Simulation summary

compound  system  method  transition-state Bader charge of the reacting W atom [e]  transition-state Bader charge of the reacting C atom [e]  transition-state Bader charge of the reacting H atom [e]
bare W(110)  reaction Hf(OtBu)4 → C16H35HfO4* + H* (by C-H scission; Hf(OtBu)4 = tetrakis(tert-butoxo)hafnium) at a full inhibitor layer of bis(dimethylamino)dimethylsilane (bound by SiMe2(NMe2)2 → SiC4H12N* + C2H6N*; 1.3 per nm²), less one molecule per cell,, 1.48 nm² cell  r2SCAN+rVV10  0.25  -0.26  -0.13